(001)-oriented Ca4Ta2O9 surface (space group P2_1/c), half a plane of Ca termination above O
functional: r2SCAN meta-GGA
mean surface excess energy per unit area: 1.27 J m-2
E_CBM − ESS (lowest unoccupied surface state): 1.35 eV
mean tensile surface stress averaged over in-plane directions: 0.0 N/m

MgCdSi2As4 (space group I-4), phosphorus atom occupying a silicon lattice site, 2d site at (0, 0.5, 0.75)
functional: r²SCAN with HSE06 band edges
remark: further charges may be stable
zero-phonon line energy E_ZPL for capture of a hole by the defect with charge -1: 1.34 eV
lattice relaxation energy for hole capture by the -1 charge state: 1.00 eV
mean phonon energy of the q → q + 1 hole-capture transition with q = -1: 8 meV
lower bound to the Huang-Rhys S factor for hole capture at a centre in charge state -1: 117.4
classical activation barrier to radiationless hole capture at a centre of charge -1: 0.03 eV

o-hafnium oxide (space group Pca2_1), pair made of a silicon atom occupying a hafnium lattice site and a strontium atom occupying a hafnium lattice site
functional: HSE06 hybrid DFT
total magnetic moment in charge state -2: 0 Bohr magnetons

rhombohedral boron monosulfide, chlorine atom occupying a sulfur lattice site
functional: r²SCAN+rVV10 with HSE06 band edges
no. of unpaired e⁻ (charge +1): 0.00
no. of unpaired e⁻ (charge 0): 1
no. of unpaired e⁻ (charge -1): 0.00